DFT results

Q: What does optB88-vdW give for Au3Sb (Pmm2) (remark: doubtful: it includes the strain energy of another functional's geometry)?
A: The ΔE$_f$ is 0.1 eV per atom.